Calculated properties

r2SCAN with the coupling to phonons gives hexagonal CaPdIn intermetallic (#189) (spin-orbit: if heavy) a Sommerfeld constant from r2SCAN with any spin-orbit coupling correction included of 6.09 mJ/(mol K²).